KNa₂YBr₃Cl₃ [P1]
functional: HSEsol
remark: doubtful: it includes the strain energy of another functional's geometry
energy of mixing from KNa2YCl6 and KNa2YBr6 in the R3 structure: 1.892 meV/atom